First-principles data

amorphous InGaZnO4 of low density (5.53 g/cm³), In atom (bonded to 5 O; to 6 O without the defect; 2.57 Å from the defect) at an O vacancy holding two H (charge +2; as one H on metal and a hydroxyl; the missing O was bonded to 4 In; nearest metals In at 2.3 Å, In at 2.3 Å, In at 2.3 Å, In at 2.6 Å and Ga at 3.6 Å)
functional: LAK on r2SCAN geometries
remark: such values missed their lab check, which had only other elements; a learned potential made the glass
¹¹⁵In NMR quadrupolar coupling parameter C_Q: 329 MHz